Simulation summary

## hexagonal MnSe [#194]
WC results
remark: not the ground state
density of states N(E) averaged over approximately E_F ± 0.2 eV: 0.767 states/eV per atom
mean carrier speed at the Fermi energy: 3.860 10⁵ m/s
spin polarisation near the Fermi level: -6.35 %
max. atomic spin moment m_s: 3.650 Bohr magnetons

## HfTiGe2Si2 [F222], (110) surface, 8.6 Å film
GGA-PBEsol results
density of states N(E) averaged over approximately E_F ± 0.2 eV: 0.623 states/eV per atom

## GaCl2 [Pnna], (001) surface, 9.5 Å film
GGA-PBE results
IP: 6.92 eV

## MgZn3Te4 [Pmm2], Sb substituting for Zn (site 2 of 2), 1 in 12
r²SCAN results
ΔE_sub: 2.90 eV

## (1 1 0) delta-TiN surface, 9.0 Å thick
BLYP results
WF: 2.90 eV
expt.: TiN (Fm-3m): work function 3.75 eV

## I-Cu2WS4, 2D slab, 2 monolayers
SCAN results
IP: 5.92 eV

## (0 0 1) tetragonal ordered Ge0.5Si0.5O2 surface [#113], 16.7 Å thick
PBE+D3 results
calculated band-gap energy: 0.83 eV

## triclinic Sn3Se2S4 [#2], 2D slab, 2 monolayers
r2SCAN+D3(BJ)-ATM results
IP: 6.72 eV

## (11-20) rhombohedral ordered Mg0.5Zn0.5O surface [#160], 4.9 Å thick
HSE06@PBE results
electron affinity χ: 3.24 eV

## GaAlSe3 [Cm], (010) surface, 5.7 Å film
vdW-DF results
remark: doubtful: it includes the strain energy of another functional's geometry
E_surf: 0.12 J m-2

## monoclinic YNbO4 [#13]
SevenNet-0 (machine-learned potential) results
remark: without LO-TO splitting
highest-frequency Γ mode without LO–TO splitting: 762 1/cm
expt.: YNbO4 (M fergusonite (monoclinic), C2/c): highest zone-centre phonon 832 cm⁻¹ (Raman-active modes only, Raman spectroscopy)

## Fe2Ni3, slab model of the (001) surface, ~13 Å thick ({110} of the parent cubic lattice)
r²SCAN results
net spin moment: 1.60 μB per atom

## (10-10) trigonal ordered Ta0.5Nb0.5N surface [#164], 7.5 Å thick
MACE-MPA-0 (machine-learned potential) results
E_surf: 2.03 J m-2

## (11-20) hexagonal SrCuSb surface [#194], 6.7 Å thick
GGA-PBEsol results
IP: 3.85 eV

## rhombohedral AgSnSe2 [#166], Sb_Sn, 1 out of 7
PET-OMat-S (machine-learned potential) results
ΔE_sub: 0.44 eV

## (0 1 0) orthorhombic TiO2 surface [#62], 3.8 Å thick
HSE03 results
electron affinity χ: 3.89 eV
expt.: TiO2 (phase not stated): electron affinity 4.2 eV (approximate, solar cell photoanode)

## monoclinic InGaSc3AlN6 [#8]
GGA-PBEsol results
heat of formation: -1.19 eV atom⁻¹

## (1 0 0) orthorhombic HfTaSi4 surface [#51], 5.4 Å thick
LDA results
WF: 4.74 eV

## (0 0 1) monoclinic KSbSe2 surface [#13], 12.5 Å thick
PET-OMat-S+D3(BJ) (machine-learned potential) results
E_surf: 0.29 J m-2

## MoSeTe [P-3m1], sheet, 2 layers
PBE0@PBE results
IP: 4.64 eV

## monoclinic Sn2GeS2Se4 [#8]
PBE+D3(BJ) results
remark: doubtful: the gap is so narrow that the bands may be inverted
electron effective mass: 0.28 m₀

## CuAgBr2 [R3m], (11-20) surface, 8.1 Å film
PET-OMAD-S (machine-learned potential) results
E_surf: 0.06 J m-2

## Ca6BiSiN2 [Fm-3m]
r²SCAN results
lattice parameter along the a axis: 9.665 Å

## MnB2 [P6/mmm], neutral Mn vacancy, 24-atom cell, B-rich
PET-OMat-S (machine-learned potential) results
E_form: 0.33 eV

## (11-20) trigonal GaAl2P3 surface [#156], 7.7 Å thick
r²SCAN results
electron affinity χ: 4.20 eV

## trigonal Ga3AsSb2 [#156]
GGA-PBEsol results
lattice parameter along the a axis: 4.228 Å
lattice parameter c: 10.35 Å

## monoclinic Al2InB3As6 [#8]
r²SCAN results
atomic volume: 19.1 Å^3/atom

## rutile IrO2, Sb_Ir, 1 out of 8
r²SCAN results
density of states N(E) averaged over approximately E_F ± 0.4 eV: 0.414 states/eV per atom

## (0 1 0) monoclinic ordered AlP0.75As0.25 surface [#8], 3.9 Å thick
GGA-PBEsol results
E_surf: 0.77 J m-2

## (1 1 0) orthorhombic SiCO4 surface [#20], 13.5 Å thick
PBE+D3 results
IP: 8.66 eV

## ZrVB4 [Immm]
GGA-PBE results
density of states N(E) averaged over approximately E_F ± 0.4 eV: 0.344 states/eV per atom

## monoclinic SiO2 [#5], Al_Si (site 2 of 3), 1 out of 8
GGA-PBE results
total magnetization of the cell: 1 Bohr magnetons
max. atomic spin moment m_s: 0.118 Bohr magnetons